We ran optB88-vdW//rev-vdW-DF2 on CH3C* decomposition to CH2C* + H* on the Si termination of C49-TiSi2(021) in the a < c < b cell setting (remark: the same calculation in rev-vdW-DF2 missed its lab check) and found that its activation barrier relative to the adsorbed reactant is 1.11 eV.